Calculated properties

Within RPBE at r²SCAN's lattice, In_Ga-H_i in beta-gallium(III) oxide (C2/m) (charge +1, at a 6-fold site of Ga, C1 symmetry, local vibrational mode: the 3rd highest of 3, a bend or wag of H across its bond to O) (remark: may lie within the host's longitudinal optical band) is found to have a harmonic vibrational frequency (80-site supercell, single k-point) of 902 cm⁻¹.

Within r²SCAN+rVV10, the band of the Si-H stretch of SiH bonded to Ge and two Si (one mode per cell) at the reacting site after the step Si2H6(g) → Si2H5* + H* (at two bonded surface atoms (bare Ge and bare Ge)) on otherwise H-covered Si(110) (1.3 nm² cell) (remark: the product may have lower forms) is found to have a harmonic vibrational frequency of 2150 cm⁻¹, an anharmonic wavenumber estimated from a Morse potential of 2070 cm⁻¹ and a harmonic wavenumber after deuteration (H → D) of 1546 cm⁻¹.